Simulation summary

crystal; symmetry; system; method; remark; result
antipolar o-ZrO2 (010) film (Pbca, freestanding, 6 cation layers thick); -; Miller indices referred to a 10.1 × 5.3 × 5.1 Å cell, 2 H2O adsorbed per 51 Å² surface cell on each side; PBEsol on r2SCAN+rVV10 geometries; not checked against measurements; "energy relative to the bulk monoclinic (P21/c) phase and free H2O at 0 K 138.1 meV per cation; energy of the crystal that it was cut from relative to the bulk monoclinic (P21/c) phase 41.0 meV per cation"
CH2C* → CHC* + H* on Ni(111); -; -; harmonic transition-state theory on optB88-vdW//rev-vdW-DF2; the same calculation in rev-vdW-DF2 missed its lab check on barriers; "log10 of the forward rate constant in s⁻¹ (200 °C) 4.1; log10 of the forward rate constant in s⁻¹ (300 °C) 5.6; log10 of the forward rate constant in s⁻¹ (400 °C) 6.7; log10 of the backward rate constant in s⁻¹ (300 °C, per site at unit coverages) 5.4"
amorphous In-Ga-Zn-O (In:Ga:Zn = 1:3:6); -; "Ga atom (bonded to 4 O; 2.49 Å from the defect) at an O vacancy (charge +2; the missing O was bonded to 1 Ga and 3 Zn; nearest metals Zn at 2.1 Å, Zn at 2.4 Å, Ga at 2.5 Å, Ga at 2.9 Å and Zn at 3.2 Å)"; r2SCAN; "such values missed their lab check; a learned potential made the glass; the structure isn't a minimum in HSE06; includes a lasting rearrangement of the glass; the sign means little, as η is near 1"; "quadrupole coupling C_Q of ⁷¹Ga -9.5 MHz; field-gradient asymmetry η 0.91"
α-Ta3Ge; -; r²SCAN geometry; r2SCAN+SOC; -; "ballistic conductance per area (across the (001) plane) 0.160 ×10¹⁵ S/m²; ballistic conductance per area (across the (100) plane) 0.180 ×10¹⁵ S/m²; ballistic conductance per area (across the (110) plane) 0.180 ×10¹⁵ S/m²; ballistic conductance per area (across the (101) plane) 0.165 ×10¹⁵ S/m²; ballistic conductance per area (across the (111) plane) 0.169 ×10¹⁵ S/m²"
excess Rh atom in non-crystalline Ta50N32O18; -; largest-void insertion with ionic relaxation, mean of the per-site values; RPBE on r2SCAN geometries; "not checked against measurements; a learned potential made the glass; the glass settled further at some sites"; solution energy (against bulk Rh) 0.07 eV
dissociative electron capture by gaseous TaCl3Br2 to give TaCl2Br2⁻ and atomic chlorine; -; -; PBE0-D3(BJ)//ωB97X-D3(BJ); not checked against measurements; thermochemical threshold energy at 0 K 1.66 eV
surface reaction IrCl3* + Zn* ⟶ IrCl2* + ZnCl* on the Ir(111) slab; -; -; rev-vdW-DF2; "the saddle is only one stage's, and another may be higher; DFT didn't follow the whole path"; "Ir-Cl distance in the transition state (breaking bond) 2.31 Å; Cl-Zn distance in the transition state (forming bond) 3.57 Å; magnitude of the transition state's imaginary frequency (rigid slab) 58 cm-1; net Bader charge on the adsorbate in the transition state -0.05 e; zero-point correction to the forward barrier -0.01 eV"
gaseous Zn(OSiH3); -; name: (siloxo)zinc; ωB97M-V without VV10//ωB97X-D3(BJ); -; dipole moment 2.66 D
CoSi; No. 198; free-standing (111) slab, 0.76 nm thick,, asymmetric slab of 12 atomic layers, Co-terminated top surface cut 0.71 Å above the next Si layer; RPBE on rescaled r2SCAN geometries; functionals differ widely on its moments; "largest atomic magnetic moment 0.57 μB; lowest atomic magnetic moment (negative if opposed to the largest) -0.04 μB; net sum of the atomic magnetic moments (per 24-atom cell) 3.86 μB"
bare α-quartz SiO2(0001), closed by siloxane bridges; -; "band of the antisymmetric Si-O stretch of O bonded to Hf and two Si (the higher in wavenumber of 2 such; one mode per cell) at the reacting site after the step HfCl4 → HfCl3* + Cl*, 1.4 nm² cell"; rev-vdW-DF2; "such values missed their lab check in r2SCAN+rVV10; the product may have lower forms"; harmonic wavenumber 1031 cm-1
amorphous Al2O3 with a surface F coverage of 7.2 nm⁻²; -; etch step *AlF + HCl(g) → *AlF-Cl + H (on 1 O) (HCl splitting its H-Cl bond), at a site with one Al that starts bonded to F at 1.78, O at 1.80, O at 1.88, O at 1.88 and O at 1.88 Å, 1.11 nm² cell; RPBE//r2SCAN+rVV10; "not checked against measurements; a surface atom is also pulled from its site; one patch of a glass that a learned potential made; one site of one small amorphous model; the surface is metastable, as it has a lower form"; reaction energy (from the separated reactants to the product) -0.97 eV
BH2N(CH3)2 on the (321) surface of molybdenum; -; -; optB88-vdW//rev-vdW-DF2; the same calculation in rev-vdW-DF2 missed its lab check; "adsorption energy (negative if bound) -2.24 eV; formation energy (against BH3(g), NH3(g), CH4(g) and H2(g)) -2.03 eV"
monoclinic HfO2; No. 14; C_O–C_O pair, charge -1, at a 4-fold site of O and a 3-fold site of O, C1 symmetry, local vibrational mode: the only one, mainly a stretch of C-C; HSE06 at r2SCAN's lattice; its lab check passed, but had no case like this; harmonic wavenumber 1110 cm-1
Sn-doped SrTiO3 perovskite (4 Sn replacing Ti per 8 f.u.); -; single SQS, relaxed to zero stress; HSE06 on r2SCAN+rVV10 geometries; not checked against measurements; energy relative to 0.5 perovskite SrTiO3 + 0.5 perovskite SrSnO3 45.5 meV per formula unit
amorphous InGaZnO4; -; O atom (bonded to 1 In, 1 Ga and 1 Zn at 1.93 to 2.09 Å), defect-free, quenched sample 2; r2SCAN; "such values missed their lab check; a learned potential made the glass"; "quadrupole coupling C_Q of ¹⁷O 3.28 MHz; field-gradient asymmetry η 0.54"
polar orthorhombic Pca2₁ Hf0.5Zr0.5O2 with La on an Hf site paired with a vacant O site at the 180° domain wall on (010); -; wall: locally Pbca with tetragonal pattern reversed and polar layers in register, cation order: alternating planes along c, charge: +1, defect positions: (0, 0, 0) and (-0.25, -0.25, 0.25) in nonpolar parent cell, site: O (CN 3), wall area per complex: 53 Å², wall motion: O crosses cation plane; LDA on r2SCAN+rVV10 geometries; not checked against measurements; barrier for the same area of wall without the defect 0.766 eV
amorphous In-Ga-Zn-O (In:Ga:Zn = 5:1:6); -; "O atom (bonded to 1 In, 1 Ga and 2 Zn; 3.57 Å from the defect) at an O vacancy (charge 0; the missing O was bonded to 2 In and 2 Zn; nearest metals Zn at 1.7 Å, In at 1.8 Å, In at 2.0 Å, Zn at 2.4 Å and Zn at 3.1 Å)"; r2SCAN; "such values missed their lab check; a learned potential made the glass"; "quadrupole coupling C_Q of ¹⁷O -2.19 MHz; field-gradient asymmetry η 0.44"
amorphous Si3N4 with 4.3 NH2 and 4.3 NH per nm²; -; "bis(ethylcyclopentadienyl)ruthenium adsorbed on a full inhibitor layer of HCOOH (bound by HCOOH + NH2* → CHO2* + NH3; 4.3 per nm²), 1.16 nm² cell, gas at 10 Pa"; transition-state theory on rev-vdW-DF2//r2SCAN+rVV10; "not checked against measurements; one patch of a glass that a learned potential made; the slab has a lower form; with estimated vibrations"; log10 of the equilibrium fractional coverage by the intact molecule, ignoring reactions (250 °C) -5.8
otherwise hydrogen-covered silicon (001)-(2×1) surface; -; reaction PH3(g) → PH2* + H* (dissociative adsorption) at the two atoms of one dimer (bare Ge and bare Ge), lateral cell area of 2.36 nm²; rev-vdW-DF2//r2SCAN+rVV10; r2SCAN+rVV10 missed its lab check on barriers; "activation barrier (from the adsorbed state) 0.79 eV; transition-state energy (relative to the separated reactants) -0.07 eV; reverse barrier 1.47 eV"
wurtzite GaN with La on 8.33% of the cation sites; -; (0001) film at -2% biaxial strain, one quasi-random Ga44La4N48 cell; r2SCAN; not checked against measurements; electromechanical coupling kt² 0.9 %
SiO2 on diamond(111); -; "O atom (bonded to 2 Si at 1.62 Å with an angle of 169°; 5.1 Å into the amorphous SiO2 from the interface) in a stack"; HSE06 ΔSCF; "atoms' shifts narrowly missed their lab check; one small model of the interface"; core-level O 1s binding-energy shift (relative to the mean line inside the amorphous SiO2) 0.13 eV
W-doped polar orthorhombic (Pca2_1) Hf0.5Zr0.5O2 with W on 12.5% of the cation sites and compensating vacancies on 6.25% of the cation sites; -; zero stress, single Zr14Hf12W4O64 SQS cell, homogeneous polarization switching with polar and spacer layers interchanged; LDA; "the same calculation in r2SCAN+rVV10 missed its lab check; the polar phase is strongly distorted; real films switch at far lower fields"; "intrinsic coercive field from the path's steepest slope (forward) 9.4 MV/cm; intrinsic coercive field from the path's steepest slope (backward) 7.2 MV/cm"
gaseous ZrHCl; -; name: chlorohydridozirconium; ωB97M-V//ωB97X-D3(BJ); -; "Zr 5s share of the extra electron's orbital in the relaxed anion 57 %; Zr 4d share of the extra electron's orbital in the relaxed anion 37 %; share of the extra electron's orbital in the relaxed anion that lies outside the free atoms' occupied shells 6 %; root-mean-square radius of the extra electron's orbital in the relaxed anion 2.3 Å"
polar orthorhombic (Pca21) ZrO2 with Sc on 6.25% of the cation sites and compensating vacancies on 1.56% of the O sites; -; (001) film at -3% biaxial strain, one quasi-random Zr30Sc2O63 cell; r2SCAN+rVV10; -; "effective coordination number of Sc 6.3; mean bond length of Sc 2.112 Å; effective coordination number of Zr 6.7; mean bond length of Zr 2.119 Å; effective coordination number of O 3.4; mean bond length of O 2.117 Å"
bare Ru(0001) surface; -; reaction NH3 → NH2* + H* (dissociative adsorption), lateral cell area of 1.01 nm²; rev-vdW-DF2//r2SCAN+rVV10; r2SCAN+rVV10 missed its lab check on barriers; "activation barrier (from the adsorbed state) 1.20 eV; transition-state energy (relative to the separated reactants) 0.02 eV; reverse barrier 1.35 eV"
one rhodium atom replacing silicon in the outermost plane of the silicon-terminated (111) face of TiSi2 in the C54 structure; -; c > b > a cell setting; rev-vdW-DF2; "this method missed its lab check on pure metals; the clean surface is partly reconstructed"; "substitution energy (Rh taken from solid Rh, Si returned to solid Si) 0.41 eV; segregation energy (from the like site 4.4 Å deep, negative if this site is favored) -0.11 eV"
amorphous SiO2 capped with amorphous HfO2; -; "O atom (bonded to 2 Hf at 1.92 to 1.94 Å with an angle of 152°; 1.1 Å into the amorphous HfO2 from the interface) in a stack"; r2SCAN ΔSCF on HSE06 geometries; "atoms' shifts narrowly missed their lab check; one small model of the interface"; core-level O 1s binding-energy shift (relative to the mean line inside the amorphous HfO2) -0.51 eV
reaction in which HCl cleaves the Sn–N bond of Sn(OH)3-NHSn(OH)3, a model fragment of an oxidised tin nitride surface, in an aqueous medium; -; reactants plus 3 explicit H2O, preformed etchant complex conc. 1 M, incoming group attaches to the metal first; ωB97M-V/SMD//B3LYP-D4; "this method missed its lab check; includes the metal's uptake of water; the metal may hold too few waters; forms with a further bridge, which can be much lower, were left out"; "electronic energy of the reactant complex relative to the separated reactants -199.7 kJ/mol; electronic energy of the first transition state relative to the separated reactants (Sn-Cl forms) -175.8 kJ/mol; electronic energy of the intermediate relative to the separated reactants (with the bond whole and a new group other than water on the metal) -222.3 kJ/mol; electronic energy of the second transition state relative to the separated reactants (Sn-N breaks) -163.9 kJ/mol; electronic energy of the product complex relative to the separated reactants -212.4 kJ/mol"
gas-phase dissociative electron attachment e⁻ + Sn(allyl)2 → Sn(allyl) + allyl⁻; -; -; B2GP-PLYP-D3(BJ)//ωB97X-D3(BJ); not checked against measurements; thermochemical threshold energy at 0 K 1.37 eV
oxygen vacancy in amorphous indium–gallium oxide (In:Ga atomic ratio 3:1); -; structure 2, 180 atoms per cell; HISS; "a learned potential made the glass; not checked against measurements"; transition level below conduction band (+2/0, between each charge's most stable site) -0.35 eV
Si(111) with a full layer of H, one on each top Si atom; -; etch step (*Si)SiF3 + HF(g) → *SiH + SiF4(g) (HF breaking the last Si-Si back bond), A = 1.15 nm² per surface cell; r2SCAN+rVV10; this method missed its lab check on barriers; "activation barrier (from the adsorbed state) 1.41 eV; transition-state energy (relative to the separated reactants) 1.18 eV; reverse barrier (from the adsorbed products) 2.55 eV"
Al3Sc; No. 221; free-standing (110) slab, 3.03 nm thick,, 21-atomic-layer slab with two Al-terminated surfaces; RPBE on rescaled r2SCAN geometries; this method missed its lab check on elements' work functions; work function 3.97 eV